Simulation summary

Formula  Case  Functional  Remark  Result
reaction cyclo[CCCHCHCH]* → CHCHCHCC* on Al-terminated RuAl(100) precovered with 5.6 Cl per nm²  surface cell area 1.07 nm²  harmonic transition-state theory on rev-vdW-DF2  this method missed its lab check on clean surfaces' barriers; the layer rearranges into a higher form than its reference, and a lower one may exist; the search may have missed a lower arrangement of the layer  200 °C forward rate constant, log10(k/s⁻¹) -4.1; 300 °C forward rate constant, log10(k/s⁻¹) -1.0; 400 °C forward rate constant, log10(k/s⁻¹) 1.2
surface decomposition of SiBr3* to SiBr2* + Br* on the Si termination of tetragonal-phase WSi2(112)  -  harmonic transition-state theory on optB88-vdW//rev-vdW-DF2  the same calculation in rev-vdW-DF2 missed its lab check on barriers; the saddle has no imaginary mode on a rigid slab; the saddle is mainly another motion than the bond's breaking  200 °C forward rate constant, log10(k/s⁻¹) 9.7; 300 °C forward rate constant, log10(k/s⁻¹) 10.1; 400 °C forward rate constant, log10(k/s⁻¹) 10.4; log10 of the backward rate constant in site⁻¹ s⁻¹ at 300 °C and unit coverages 6.2
cyclo[C(CH2CH3)(SiH3)CHCHCHCH]* decomposition to (EtCp)* and SiH3* over Ni-terminated δ-Ni2Si(100) (indexed with b < a < c)  -  harmonic transition-state theory on optB88-vdW//rev-vdW-DF2  the same calculation in rev-vdW-DF2 missed its lab check on barriers; it probably has a faster way to split  200 °C forward rate constant, log10(k/s⁻¹) 0.7; 300 °C forward rate constant, log10(k/s⁻¹) 3.1; 400 °C forward rate constant, log10(k/s⁻¹) 4.8; log10 of the backward rate constant in site⁻¹ s⁻¹ at 300 °C and unit coverages -2.8; log10 γ at 300 °C, γ = reaction probability per gas-surface collision 0.0
reaction Ru(PhEt)(chd)* → Ru(cyclo[CH2CHCHCHCHCH])(PhEt)* + H* on Ru(10-15)  PhEt: ethylbenzene, chd: 1,3-cyclohexadiene  harmonic transition-state theory on RPBE//rev-vdW-DF2  a bond is so stretched that an adsorbate may be little more than its pieces  200 °C forward rate constant, log10(k/s⁻¹) 9.6; 300 °C forward rate constant, log10(k/s⁻¹) 10.2; 400 °C forward rate constant, log10(k/s⁻¹) 10.7
elementary step Ir(CH2CHCH)* → Ir* + CH2CHCH* on the Al/Ir-terminated IrAl(110) slab  -  harmonic transition-state theory on rev-vdW-DF2  this method missed its lab check on barriers  200 °C forward rate constant, log10(k/s⁻¹) 0.3; 300 °C forward rate constant, log10(k/s⁻¹) 2.6; 400 °C forward rate constant, log10(k/s⁻¹) 4.2; log10 of the backward rate constant in site⁻¹ s⁻¹ at 300 °C and unit coverages 10.1
elementary step CH3CH* + O* → CH2CH* + OH* on Ir(211)  -  harmonic transition-state theory on RPBE//rev-vdW-DF2  -  base-10 logarithm of the per-site forward rate constant in s⁻¹ at 200 °C and unit coverages -5.5; base-10 logarithm of the per-site forward rate constant in s⁻¹ at 300 °C and unit coverages -2.3; base-10 logarithm of the per-site forward rate constant in s⁻¹ at 400 °C and unit coverages -0.1; log10 of the backward rate constant in site⁻¹ s⁻¹ at 300 °C and unit coverages -2.8
elementary step CH3C(CH)N* + O* → CH3C(C)N* + OH* on Co(0001)  -  harmonic transition-state theory on optB88-vdW//rev-vdW-DF2  the same calculation in rev-vdW-DF2 missed its lab check on barriers  base-10 logarithm of the per-site forward rate constant in s⁻¹ at 200 °C and unit coverages 0.7; base-10 logarithm of the per-site forward rate constant in s⁻¹ at 300 °C and unit coverages 2.9; base-10 logarithm of the per-site forward rate constant in s⁻¹ at 400 °C and unit coverages 4.4; log10 of the backward rate constant in site⁻¹ s⁻¹ at 300 °C and unit coverages 6.1
dissociation of Mo(NH)Cl3* into MoCl3* and NH* on Mo/N-terminated β-Mo2N(001)  -  harmonic transition-state theory on rev-vdW-DF2  this method missed its lab check on barriers; the program warned about an electronic state; a much lower path may exist  200 °C forward rate constant, log10(k/s⁻¹) -1.4; 300 °C forward rate constant, log10(k/s⁻¹) 1.0; 400 °C forward rate constant, log10(k/s⁻¹) 2.8
CH2N* dissociation to HCN* and H* on C54-phase TiSi2(131) with mixed Si/Ti termination (indexed with a < b < c)  -  harmonic transition-state theory on RPBE//rev-vdW-DF2  -  200 °C forward rate constant, log10(k/s⁻¹) 0.9; 300 °C forward rate constant, log10(k/s⁻¹) 3.0; 400 °C forward rate constant, log10(k/s⁻¹) 4.5
the reaction CHCHCHCHC* + O* → CCHCHCHC* + OH* on Rh(111)  -  harmonic transition-state theory on r²SCAN+rVV10//rev-vdW-DF2  the same calculation in rev-vdW-DF2 missed its lab check on barriers; the slab's lower magnetic state isn't used  base-10 logarithm of the per-site forward rate constant in s⁻¹ at 200 °C and unit coverages -0.2; base-10 logarithm of the per-site forward rate constant in s⁻¹ at 300 °C and unit coverages 2.3; base-10 logarithm of the per-site forward rate constant in s⁻¹ at 400 °C and unit coverages 4.0; log10 of the backward rate constant in site⁻¹ s⁻¹ at 300 °C and unit coverages 1.0
reaction HCl* → Cl* + H* on Mo/Si-terminated tetragonal MoSi2(110)  -  harmonic transition-state theory on rev-vdW-DF2  this method missed its lab check on barriers; the saddle is mainly another motion than the bond's breaking  200 °C forward rate constant, log10(k/s⁻¹) 12.9; 300 °C forward rate constant, log10(k/s⁻¹) 12.9; 400 °C forward rate constant, log10(k/s⁻¹) 12.9; log10 of the backward rate constant in site⁻¹ s⁻¹ at 300 °C and unit coverages 2.5; log10 γ at 300 °C, γ = reaction probability per gas-surface collision 0.0
H-transfer step from adsorbed Si2H6 to the Mo(111) surface, Si2H6* → SiH3SiH2* + H*  -  harmonic transition-state theory on RPBE//rev-vdW-DF2  it probably has a faster way to split  200 °C forward rate constant, log10(k/s⁻¹) 12.5; 300 °C forward rate constant, log10(k/s⁻¹) 12.6; 400 °C forward rate constant, log10(k/s⁻¹) 12.7; log10 of the backward rate constant in site⁻¹ s⁻¹ at 300 °C and unit coverages -1.8; log10 γ at 300 °C, γ = reaction probability per gas-surface collision 0.0
formation of Ta(NH2)* and N(CH3)2* from Ta(N(CH3)2)(NH2)* on the N-terminated (10-11) facet of ε-phase TaN  -  harmonic transition-state theory on r²SCAN+rVV10//rev-vdW-DF2  the same calculation in rev-vdW-DF2 missed its lab check on barriers  200 °C forward rate constant, log10(k/s⁻¹) 1.5; 300 °C forward rate constant, log10(k/s⁻¹) 3.5; 400 °C forward rate constant, log10(k/s⁻¹) 4.9; log10 of the backward rate constant in site⁻¹ s⁻¹ at 300 °C and unit coverages 4.5
SiH3N(CH3)2* → N(CH3)2* + SiH3* on Si-terminated PtSi(011) (lattice parameters b < a < c)  -  harmonic transition-state theory on RPBE//rev-vdW-DF2  -  200 °C forward rate constant, log10(k/s⁻¹) 7.4; 300 °C forward rate constant, log10(k/s⁻¹) 8.3; 400 °C forward rate constant, log10(k/s⁻¹) 9.0; log10 of the backward rate constant in site⁻¹ s⁻¹ at 300 °C and unit coverages -2.9; log10 γ at 300 °C, γ = reaction probability per gas-surface collision -7.8
reaction Al(CH3CH(CH2)CH3)* + H* → Al* + CH3CH(CH3)CH3* on Al-terminated θ-CuAl2(001)  -  harmonic transition-state theory on optB88-vdW//rev-vdW-DF2  the same calculation in rev-vdW-DF2 missed its lab check on barriers; a lower minimum lies just before the saddle  base-10 logarithm of the per-site forward rate constant in s⁻¹ at 200 °C and unit coverages -1.6; base-10 logarithm of the per-site forward rate constant in s⁻¹ at 300 °C and unit coverages 0.9; base-10 logarithm of the per-site forward rate constant in s⁻¹ at 400 °C and unit coverages 2.6
reaction TiCpCl* → Ti(Cp)* + Cl* on Al-terminated γ-TiAl(110)  -  harmonic transition-state theory on RPBE//rev-vdW-DF2  may include the slab's own magnetism  200 °C forward rate constant, log10(k/s⁻¹) 8.6; 300 °C forward rate constant, log10(k/s⁻¹) 9.4; 400 °C forward rate constant, log10(k/s⁻¹) 9.9; log10 of the backward rate constant in site⁻¹ s⁻¹ at 300 °C and unit coverages 9.7